Fe3Co6Ni2Pd4 (P1) was studied in HSEsol (remark: doubtful: it includes the strain energy of another functional's geometry), where its energy relative to the Cm order with 67% unlike pairs equals -7.777 meV/atom.

Within r²SCAN+D3(BJ), TaNb2Se6H3 (Cm) (33% unlike-species pairs, Cm ordering) is found to have an energy relative to the Cm order with 67% unlike pairs of 0.387 meV/atom.

Within WC, Cu2HgSiSeTe3 (Cc) (remark: doubtful: it includes the strain energy of another functional's geometry) is found to have an energy relative to the Cm order with 67% unlike pairs of 80.07 meV/atom.

Within DFT (LDA), Ag2CdSnSTe3 (Cm) (50% unlike-species pairs, Cm ordering) (remark: doubtful: it includes the strain energy of another functional's geometry) is found to have an energy relative to the Cm order with 67% unlike pairs of 2.305 meV/atom.